Computed values

Formula  Method  Remark  n-type SBH [eV]  p-type SBH [eV]
hexagonal Sr (10-10) on tetragonal BaWO4 (112), fit 3  r2SCAN+rVV10 with HSE06 band edges  this method failed a lab check: a barrier's change between two metals on one substrate  0.428  5.79
hexagonal Mg (0001) on cubic La2Hf2O7 (110)  r2SCAN+rVV10 with HSE06 band edges  this method failed a lab check: a barrier's change between two metals on one substrate  1.20  4.70